Calculated properties

Q: What does HSE06 on r2SCAN geometries give for a Ga atom (bonded to 4 O; 2.56 Å from the defect) at an O vacancy holding two H (charge 0; as two H on metals; the missing O was bonded to 2 In, 1 Ga and 1 Zn; nearest metals In at 2.1 Å, Zn at 2.2 Å, Ga at 2.3 Å, In at 2.6 Å and Zn at 3.0 Å) in InGaZnO<sub>4</sub> in the amorphous state (remark: such values missed their lab check; a learned potential made the glass)?
A: The quadrupole coupling C_Q of ⁷¹Ga is 19.4 MHz.